{"formula": "mono-Br-terminated Si(111), one Br per top-layer Si", "case": "etch step (*Si)2SiBr2 + HBr(g) → (*Si)SiBr3 + *SiH (HBr breaking the Si-Si back bond; once the site has reacted with 1 HBr), 1.15 nm² supercell", "xc": "r2SCAN+rVV10", "remark": "this method missed its lab check on barriers; a barrierless path may exist; a higher saddle may lie on the way; includes the strain of a crowded layer; other bonds change too; the saddle covers only a later part of the step", "activation energy from the adsorbed state [eV]": 0.52, "saddle-point energy relative to the separated reactants [eV]": 0.28, "max_(i<j) (Ej − Ei) along the reaction path [eV]": 0.52}
{"formula": "a-SiO2, surface OH number density = 4.1 per nm²", "case": "etch step (*O)3SiF + HF(g) + H2O(g) → (*O)2SiF2 + *OH + H2O(g) (HF breaking the Si-O back bond, with H2O as the proton's relay), initial bond lengths at one Si site: Si–F 1.58 Å, Si–O 1.60, 1.61, 1.63 Å, cell area 1.45 nm²", "xc": "HSE06-D3(BJ)//r2SCAN+rVV10", "remark": "r2SCAN+rVV10 missed its lab check on barriers; one patch of a glass that a learned potential made; one site of one small amorphous model; the reference surface relaxed to a lower form; the surface is metastable, as it has a lower form", "activation energy from the adsorbed state [eV]": 0.91, "saddle-point energy relative to the separated reactants [eV]": -0.21, "reverse barrier from the adsorbed products [eV]": 1.75}